Simulation summary

crystalline AlF₃ (R-3c), etch reaction AlF3(s) + DME(g) → AlF3(DME)(g) (DME = 1,2-dimethoxyethane); r2SCAN+rVV10; overall ΔE per removed atom 1.66 eV
CoCl₂(101̄4) with a single CoCl₂ unit added, reaction Co* + 2 Cl* + C2H6(g) → CoCl(C2H5)(g) + HCl(g) at the added Co atom (originally bonded to 4 Cl), 1.49 nm² cell; HSE06-D3(BJ)//r2SCAN+rVV10 (remark: r2SCAN+rVV10 missed its lab check on which materials etch; another spin state is close in energy); overall ΔE per removed atom 3.40 eV
FeF3(01-12) at its fivefold site, reaction Fe* + 3 F* + Hacac(g) → Fe vacancy + FeF2(acac)(g) + HF(g) at a top Fe atom (originally bonded to 5 F), 1.33 nm² cell; HSE06-D3(BJ)//r2SCAN+rVV10 (remark: r2SCAN+rVV10 missed its lab check on which materials etch); overall ΔE per removed atom 3.36 eV
fluorinated m-ZrO₂(1̄11) with 18.0 F/nm², reaction Zr* + 4 F* + 2 NH3(g) → Zr vacancy + ZrF2(NH2)2(g) + 2 HF(g) at a top Zr atom (originally bonded to 6 F; already out on the surface, 6.4 Å from its lattice site), in a rebuilt form of the surface, 1.33 nm² cell; RPBE//r2SCAN+rVV10 (remark: r2SCAN+rVV10 missed its lab check on which materials etch; the surface has many rebuilt forms, and lower ones may exist; the surface is metastable, as it has a lower form); overall ΔE per removed atom 3.44 eV
fluorinated anatase TiO2(101), with 10.3 F per nm², reaction Ti* + 4 F* + 2 H(Me2amd)(g) → Ti vacancy + TiF2(Me2amd)2(g) + 2 HF(g) (Me2amd = N,N'-dimethylacetamidinate) at a top Ti atom (originally bonded to 4 O and 2 F), 1.16 nm² cell; RPBE//r2SCAN+rVV10 (remark: r2SCAN+rVV10 missed its lab check on which materials etch); overall ΔE per removed atom 2.84 eV
(111) surface of SrF₂, reaction Sr* + 2 F* + HNMe2(g) → Sr vacancy + SrF(NMe2)(g) + HF(g) at a top Sr atom (originally bonded to 7 F), 1.29 nm² cell; HSE06-D3(BJ)//r2SCAN+rVV10 (remark: r2SCAN+rVV10 missed its lab check on which materials etch); overall ΔE per removed atom 8.28 eV
CoO (100) surface, no adsorbates, reaction Co* + 2 HCl(g) + PMe3(g) → Co vacancy holding 2 H + CoCl2(PMe3)(g) at a top Co atom (originally bonded to 5 O), 1.42 nm² cell; HSE06-D3(BJ)//r2SCAN+rVV10 (remark: not checked against measurements; a structure isn't fully relaxed; another spin state is close in energy); overall ΔE per removed atom -1.17 eV
crystalline CuCl₂ (C2/m), etch reaction CuCl2(s) + CF3COOH(g) → CuCl(CF3COO)(g) + HCl(g); r2SCAN+rVV10; overall ΔE per removed atom 2.12 eV
crystalline LaCl₃ (P63/m), etch reaction LaCl3(s) + HCOOH(g) → LaCl2(HCOO)(g) + HCl(g); r2SCAN+rVV10; overall ΔE per removed atom 3.26 eV
amorphous-phase ZrF₄, reaction Zr* + 4 F* + 4 HBr(g) → Zr vacancy + ZrBr4(g) + 4 HF(g) at a top Zr atom (originally bonded to 6 F), 1.39 nm² cell; HSE06-D3(BJ)//r2SCAN+rVV10 (remark: r2SCAN+rVV10 missed its lab check on which materials etch; one site of one small amorphous model); overall ΔE per removed atom 3.14 eV
(001) surface of SnF₄, reaction Sn* + 4 F* + NMe3(g) → Sn vacancy + SnF4(NMe3)(g) at a top Sn atom (originally bonded to 6 F), 1.65 nm² cell; r2SCAN+rVV10 (remark: not checked against measurements); overall ΔE per removed atom 2.91 eV
CdF2(111), reaction Cd* + 2 F* + 2 SiI4(g) → Cd vacancy + CdI2(g) + 2 SiFI3(g) at a top Cd atom (originally bonded to 7 F), 1.50 nm² cell; HSE06-D3(BJ)//r2SCAN+rVV10 (remark: r2SCAN+rVV10 missed its lab check on which materials etch); overall ΔE per removed atom 0.70 eV